TaMo3 (Fm-3m) by MS0 -> formation energy from the elements -0.12 eV per atom
Mg4Te7O (R3) by r2SCAN meta-GGA -> formation energy from the elements -0.81 eV per atom
In3Ga3N2P2As2 (P1) by HSE06 hybrid DFT -> formation energy from the elements -0.16 eV per atom
MgIn2SnS4 (I-42m) by rev-vdW-DF2 -> formation energy from the elements -0.69 eV per atom
K2SnHfSe4 (P2/m) by mBEEF -> formation energy from the elements -1.17 eV per atom
Cs4KCuO2Se (P4/mmm) by r²SCAN+D4 -> formation energy from the elements -1.18 eV per atom
VRu2Ga (Fm-3m) by PET-OMat-S (machine-learned potential) -> formation energy from the elements -0.43 eV per atom
MoCu2 (I4/mmm) by rSCAN (remark: doubtful: it includes the strain energy of another functional's geometry) -> formation energy from the elements 0.18 eV per atom